First-principles data

| Formula | Space group | Method | Remark | Energy of formation [eV/atom] |
|---|---|---|---|---|
| hexagonal Al₃Ag₂La | P6/mmm, no. 191 | LDA | - | -0.43 |
| orthorhombic SnCu₆TeSe₄S₄ | Imm2, no. 44 | vdW-DF2 | - | -0.17 |
| triclinic Ga₂ZnSTeSe₂ | P1, no. 1 | PET-OMat-S (machine-learned potential) | - | -0.59 |
| rhombohedral AlZr₂N | R-3m, no. 166 | LDA | doubtful: it includes the strain energy of another functional's geometry | -1.39 |
| VIrRh | P63/mmc | HSE06 | - | -0.53 |
| tetragonal ordered ZnS₀.₅Se₀.₂₅Te₀.₂₅ | P-4m2, no. 115 | HSE06 | - | -0.82 |
| tetragonal CdNaCsTe₂ | I-4m2, no. 119 | r²SCAN-L | - | -0.99 |
| orthorhombic TiNa₂Rb₂Se₄ | C222, no. 21 | PET-MAD-S 1.6+D3(BJ) (machine-learned potential) | - | -1.39 |
| orthorhombic Pd₅Pt | Cmmm, no. 65 | HSE06 | - | -0.01 |
| rhombohedral Zn₃Be₂S₃Te₂ | R3m, no. 160 | r2SCAN | - | -0.74 |
| tetragonal Cu₂HfSc | I4/mmm, no. 139 | LAK | doubtful: it includes the strain energy of another functional's geometry | -0.12 |
| CaGaH5 | F-43m | PBEsol | - | -0.16 |
| tetragonal NbLu₂PO₈ | P-42m, no. 111 | r²SCAN+D3(BJ) | - | -3.28 |
| tetragonal ordered Cs₀.₅Rb₀.₅I | P4/mmm, no. 123 | r2SCAN | - | -1.86 |
| RbKPdCl4 | Pmmm | r2SCAN | - | -1.63 |
| orthorhombic TiHf₃CN₃ | Pmm2, no. 25 | PBEsol | - | -1.68 |